Computed values

crystal  symmetry  system  functional  remark  result
α-alumina  -  phosphorus atom occupying an oxygen lattice site (PO), spin state with total moment 0 μB for defect charge +3 and 1 μB for defect charge +2, metastable form of the defect at charge +2  DFT (r2SCAN)  it has rearranged away from the named sites; one charge is never the lowest (negative U); such energies were too low in their lab check  photon energy of vertical emission on electron capture at charge +3, if radiative 1.48 eV; optical ionization energy (vertical) for electron detrapping from charge +2 4.92 eV; photon energy of vertical emission on hole capture at charge +2, if radiative 2.23 eV; vertical absorption energy for exciting a valence band electron to the defect at charge +3 5.67 eV
the reaction N(CH3)3* → CH3N(CH2)CH3* + H* on Al-terminated γ-TiAl(110)  -  -  harmonic transition-state theory on RPBE//rev-vdW-DF2  -  log10 of the forward rate constant in s⁻¹ at 200 °C -4.8; log10 of the forward rate constant in s⁻¹ at 300 °C -1.7; log10 of the forward rate constant in s⁻¹ at 400 °C 0.4; log10 of the reverse reaction rate per site in s⁻¹ at unit coverages and 300 °C -0.1; log10 of the reactive sticking coefficient at 300 °C -16.4
Al solute at the Σ9(114)[1-10] STGB in fcc Ir  -  1 solute atom per 1.25 nm²  DFT-PBEsol  the same calculation in r2SCAN missed its lab check  segregation energy at the most stable site, relative to a substitutional site in bulk Ir (negative = favorable segregation) -0.42 eV
densified vitreous SiO2  -  one CH4 molecule  rev-vdW-DF2 on r2SCAN+rVV10 geometries  not checked against measurements; the glass is a bond-switching model  solution energy E_sol at the lowest-energy site (gas-phase reference, negative = bound, median over 5 simulation cells) 0.21 eV
amorphous indium gallium zinc oxide with an atomic ratio of In:Ga:Zn = 1:1:4  -  O atom (bonded to 1 Ga and 3 Zn at 1.90 to 2.15 Å), quenched sample no. 4, free of defects  r2SCAN with semicore states  such values missed their lab check; a learned potential made the glass  ¹⁷O QCC (C_Q) -2.84 MHz
transition state in the aqueous cleavage of the Si-C bond of Si(OSiH3)3-CH3 (a cluster model of a low-k organosilicate) by H3PO4  -  3 further explicit waters, etchant at 1 mol/L, direct path with no adduct; at this point: Si-O forms, Si-C breaks and 2 H transfers  B3LYP-D4/C-PCM  -  Si–C distance to the leaving group 2.039 angstrom; magnitude of the imaginary vibrational frequency 1222 cm^-1; length of the partially formed Si-O bond 1.827 angstrom; entering group–reaction centre–leaving group angle 84 degrees
AlHF2 adsorbate on RuAl(100), Al-terminated  -  -  optB88-vdW//rev-vdW-DF2  the same calculation in rev-vdW-DF2 missed its lab check  energy of adsorption (negative = exothermic) -2.48 eV; ΔEf (vs. Al(s), HF(g), H2(g)) -4.97 eV
polar orthorhombic ZrO2 with Ti substituting for 6.25% of the cations  -  (111) layer under equibiaxial strain of +2%, one Zr30Ti2O64 special quasi-random cell, domain-wall-free switching through Pbcm with oxygen displaced across the cation layers  DFT (r2SCAN)  the same calculation in r2SCAN+rVV10 missed its lab check; real films switch at far lower fields  homogeneous-switching coercive field from the path's steepest slope, forward 13.6 MV/cm; intrinsic switching field from the maximum slope of the energy path, backward 14.5 MV/cm
bare Mo(110) surface  -  reaction MoO2Cl2 → MoOCl2* + O* at a full inhibitor layer of butanal (bound by butanal → C4H7O* + ½ H2; 5.9 per nm²), less one molecule per cell,, in-plane cell area 1.54 nm², pressure of the gas 10 Pa  transition-state theory on rev-vdW-DF2//r2SCAN+rVV10  not checked against measurements; a higher saddle may lie on the way; the inhibitors move aside, over an unknown barrier; with estimated vibrations  log10 of the backward rate constant (s⁻¹) at 400 °C 7.1; log10 of the reaction probability per impingement at T = 400 °C 0.0
rutile tin dioxide  P42/mnm  cobalt atom occupying a tin lattice site (CoSn), under the most favourable growth conditions for the dopant, Δμ_Co = -1.77 eV and Δμ_Sn = -3.41 eV relative to the elemental phases  r2SCAN with HSE06 band edges  the defect may not keep this charge in a larger cell; not checked against measurements  defect formation energy of the +2 charge state for EF at the valence band edge 1.42 eV
wurtzite aluminum nitride  -  carbon atom occupying a nitrogen lattice site (CN), charge 0, spin 1/2, about Cs symmetry, nucleus: Al with 3 N at 1.87 to 1.89 Å and 1 C at 2.03 Å, 2.03 Å from the atom with the most spin  PBEsol on HSE06 geometries  -  ²⁷Al nuclear quadrupole coupling constant (NQCC) 7.27 MHz; Voronoi spin population of the atom 0.068 electrons
gas-phase dissociative electron attachment e⁻ + SbH(NHMe)2 → SbH(NHMe) + NHMe⁻  -  -  PBE0-D3(BJ)//ωB97X-D3(BJ)  not checked against measurements  thermodynamic threshold (T = 0 K) 2.05 eV
dissociation of adsorbed C2H6 into C2H5* and H* on Al-terminated Al3Ta(110)  -  -  harmonic transition-state theory on RPBE//rev-vdW-DF2  -  log10 of the forward rate constant in s⁻¹ at 200 °C -6.4; log10 of the forward rate constant in s⁻¹ at 300 °C -3.3; log10 of the forward rate constant in s⁻¹ at 400 °C -1.1; log10 of the reverse reaction rate per site in s⁻¹ at unit coverages and 300 °C 3.4; log10 of the reactive sticking coefficient at 300 °C -18.0
breaking of the Ge-H bond by aqueous OH⁻ in germanium modeled as the cluster Ge(GeH3)2(OH)-H  -  microsolvated by 3 extra waters, 1 mol/L etchant, associative route, not the most favorable path found  PBE0-D3(BJ)/SMD//B3LYP-D4  this method missed its lab check; ωB97M-V's barriers for Ge and SiGe are far above those from measured etch rates  Gibbs energy of activation at 25 °C taken as the largest increase from the reactants or any preceding minimum 103.2 kJ/mol
amorphous indium gallium zinc oxide with an atomic ratio of In:Ga:Zn = 2:1:1  -  O atom (bonded to 3 In and 1 Zn; 3.13 Å from the defect) at an O vacancy holding one H (charge +1; as H on metal; the missing O was bonded to 2 In and 2 Zn; nearest metals Zn at 2.0 Å, In at 2.2 Å, In at 2.2 Å, Zn at 2.5 Å and Zn at 3.5 Å)  HSE06 on r2SCAN geometries  such values missed their lab check; a learned potential made the glass  ¹⁷O QCC (C_Q) 1.41 MHz
amorphous Ga-Zn oxide (Ga:Zn = 2:1)  -  Zn atom (bonded to 4 O at 1.88 to 2.02 Å), defect-free, quenched sample 1  LAK on r2SCAN geometries  such values missed their lab check; a learned potential made the glass  electric quadrupole interaction constant C_Q(⁶⁷Zn) -22.0 MHz
indium gallium zinc oxide (ZnInGaO4)  R3m  chromium atom occupying a gallium lattice site (CrGa)  DD-RSH-CAM  this method missed its lab check on levels  zero-phonon line energy E_ZPL for capture of an electron by the defect with charge +1 2.56 eV; reorganization energy for electron capture by the q = +1 defect 1.55 eV; average phonon energy for electron capture in charge state +1 88 meV; lower bound on the Huang–Rhys factor S for electron capture in charge state +1 17.7; classical NMP barrier (e⁻ capture, initial charge state +1) 0.17 eV; luminescence peak if a centre of charge +1 captures an electron radiatively 1.01 eV
bare W(110)  -  reaction HfCp(OMe)3 → C8H13HfO3* + H* (by C-H scission; HfCp(OMe)3 = (cyclopentadienyl)trimethoxohafnium) at a full inhibitor layer of bis(dimethylamino)dimethylsilane (bound by SiMe2(NMe2)2 → SiC4H12N* + C2H6N*; 1.3 per nm²), less one molecule per cell,, 1.48 nm² cell, gas at 10 Pa  transition-state theory on r2SCAN+rVV10  not checked against measurements; with estimated vibrations  log10 of the net rate per site in s⁻¹ at 150 °C, ignoring competing reactions 4.1; log10 of the net rate per site in s⁻¹ at 250 °C, ignoring competing reactions 4.1; log10 of the net rate per site in s⁻¹ at 350 °C, ignoring competing reactions 4.1
aqueous cleavage of the Si-Si bond of SiH-Si across the dimer of a nine-atom cage cut from Si(100) and capped with H (a cluster model of silicon) by F⁻  -  extra explicit waters: 3, etchant: 1 M, mechanism: associative  r2SCAN-D4/SMD//B3LYP-D4  this method missed its lab check  Gibbs energy ΔG of the post-reactive complex relative to the reactants at infinite separation (25 °C) -14.9 kJ/mol
2×1-reconstructed Si(001) with rebonded SB steps, otherwise H-terminated  -  reaction SiH2Cl2(g) → SiHCl2* + H* (dissociative adsorption) at two neighbouring rebonded atoms at a step's foot (bare Ge and bare Ge), surface cell area 4.73 nm²  HSE06-D3(BJ)//r2SCAN+rVV10  not checked against measurements  adsorption energy before reaction (negative if bound) -0.50 eV; energy change on going from the separated reactants to the product -2.34 eV
gaseous imidazole  -  -  ωB97M-V//ωB97X-D3(BJ)  -  energy change on structural relaxation of the cation after vertical ionization -0.26 eV
the gas-phase reaction HfCl3(NMe2) → HfHCl3 + MeN=CH2  -  -  r2SCAN-D4//PBE0-D3(BJ)  not checked against measurements; the saddle lies below the separated products  one-step activation enthalpy at 298 K 186.4 kJ/mol
amorphous In-Ga-O with In:Ga = 1:1  -  O atom (bonded to 4 In; 2.67 Å from the defect) at an O vacancy (charge 0; the missing O was bonded to 3 In; nearest metals In at 1.8 Å, In at 2.0 Å, In at 2.0 Å, Ga at 3.2 Å and In at 3.6 Å)  HSE06 on r2SCAN geometries  such values missed their lab check; a learned potential made the glass  ¹⁷O QCC (C_Q) 2.25 MHz
O-deficient monoclinic Hf0.75Zr0.25O2 (P21/c) with 3.12% of O sites vacant and uncompensated  -  fully relaxed Hf24Zr8O62 supercell, one special quasi-random structure  r2SCAN+rVV10  not checked against measurements  relative energy (polar Pca2_1 phase = 0) -33.2 meV per formula unit